First-principles data

Within r2SCAN meta-GGA, AlN (aluminium nitride) (P6_3mc, No. 186) (wurtzite, [2-1-10] tension at a fixed hydrostatic pressure of 8 GPa, other stress components relaxed, stress and strain relative to the hydrostatic state) (remark: not checked against measurements) is found to have an ideal tensile strength (first maximum of the true stress) of 32.6 GPa and a critical engineering strain ε_c at peak tensile stress of 14.4 %.